Calculated properties

formula & system & functional & remark & (+1/0) charge transition level above the VBM of In₀.₅Ga₀.₅As [eV] \\
\hline
As dangling bond (backed by two Ga and one In) with Se in place of the As near the interface of Al2O3 on In0.5Ga0.5As(110) & 0.6 Å into the In0.5Ga0.5As from interface 1, the upper (110) face of In0.5Ga0.5As against Al2O3 & DFT-r2SCAN & one site in one model; one charge is only metastable; the same calculation in HSE06 missed its lab check & -0.31 \\